HSE03 run on hexagonal Mg₃Zr₄(0001) surface [P6₃/m], slab thickness = 12.4 Å finished: workfunction = 4.0 eV